Formula, Space group, System, Method, Remark, Result
Re6 cluster adsorbed on clean alpha-Al2O3(0001), -, unreacted with the surface, HSE06+D3(BJ)//r2SCAN+rVV10, the same calculation in r2SCAN+rVV10 missed its lab check; the flat form isn't level, energy of the heaped or upright form less the flat-lying form 0.89 eV
amorphous In-Ga-Zn oxide (In:Ga:Zn = 1:1:2), -, "O atom (neighbours Zn at 1.96 Å (which has 4 O), Zn at 1.98 Å (4 O), Zn at 2.01 Å (4 O), In at 2.20 Å (6 O); 2.57 Å from the defect) at an O vacancy (charge 0; the missing O was bonded to 1 Ga and 3 Zn; nearest metals Ga at 1.4 Å, Zn at 1.7 Å, Zn at 2.0 Å, Zn at 2.2 Å and In at 2.9 Å)", LAK ΔSCF on r2SCAN geometries, not checked against measurements; a learned potential made the glass, O 1s core-level shift (CLS) from the mean O binding energy in the pristine film -0.16 eV
baddeleyite (zirconia), -, "point defect C(O), charge +3, at a 3-fold site of O, C1 symmetry, local vibrational mode: the highest of 2", PBEsol at r2SCAN's lattice, "its lab check passed, but had no case like this", harmonic vibrational frequency 1030 1/cm
ordered Ga0.125Al0.875N, Cm, "point defect C(Al), ordered alloy, Wyckoff position 4b, coordinated by 4 N at an average distance of 1.89 Å", DD-RSH-CAM, this method missed its lab check, most positive thermodynamically stable charge state 1 e; lower limit of the stable charge states -1 e
gas-phase reaction Mo2F10 → 2 MoF5, -, -, r2SCAN-D4//PBE0-D3(BJ), not checked against measurements; a ground state's spin is unsure, ΔH_diss(298 K) 115.9 kJ/mol
a-In-Ga-O (cation ratio In:Ga = 2:1), -, "O atom (bonded to 1 In and 2 Ga; to 2 In and 2 Ga without the defect; 3.82 Å from the defect) at an O vacancy holding two H (charge +2; as one H on metal and a hydroxyl; the missing O was bonded to 4 In; nearest metals In at 2.1 Å, In at 2.2 Å, In at 2.3 Å, In at 2.6 Å and In at 3.6 Å)", LAK on r2SCAN geometries, such values missed their lab check; a learned potential made the glass, NQCC C_Q for ¹⁷O 4.58 MHz
CH3C adlayer on Al-terminated Al3Ta(110), -, slab area 1.4 × 10⁻¹⁴ cm² per cell, optB88-vdW//rev-vdW-DF2, not checked against measurements; the surface itself rearranges; at best metastable in rev-vdW-DF2; lies above a mixture of thinner and denser layers in rev-vdW-DF2, "ΔEf per adsorbate at 9.3 nm^-2 vs. CH4(g) and H2(g), mean 2.59 eV"
aqueous [Ni(H2P2O7)(H2O)5], -, "octahedral, triplet, ligand bound by 1 phosphoryl O, protonated at phosphoryl O ×2; ligand, in any protonation state: pyrophosphate", B3LYP-D4/C-PCM with no outer waters, -, bond length from Ni to the ligand's phosphoryl O 2.057 Å; r_min(Ni–O_water) 2.093 Å; longest Ni–O(aqua) distance 2.102 Å